According to r2SCAN meta-GGA, an In atom (bonded to 6 O; to 5 O without the defect; 2.71 Å from the defect) at interstitial H (charge -1; as a hydroxyl; nearest metals Zn at 2.6 Å, In at 2.6 Å, In at 2.7 Å, Ga at 3.0 Å and In at 3.4 Å) in amorphous InGaZnO₄ quenched at 270 K/ps (remark: such values missed their lab check, which had only other elements; a learned potential made the glass; metals trap two of the electrons, and in HSE06 such forms are almost never as stable as charge +1) has a QCC C_Q for In-115 of 247 MHz and an asymmetry parameter η of the electric field gradient tensor of 0.86.

At the ωB97M-V//r2SCAN+rVV10 level, the etch step (*O)3Si(OH) + HI(g) → (*O)3SiI + H2O(g) (HI replacing OH) on silanol-terminated alpha-cristobalite SiO₂ (101) surface, 4.9 OH nm⁻², all single silanols (1.63 nm² surface cell) (remark: not checked against measurements) shows an E_ads before reaction (negative = bound) of -0.20 eV, a reaction energy ΔE = E(separated products) − E(separated reactants) of 0.46 eV, an overall reaction energy at the most favorable site found, separated reactants to separated products of 0.39 eV, a reaction energy from the separated reactants to the adsorbed products, before desorption of -0.08 eV and a product desorption energy of 0.54 eV.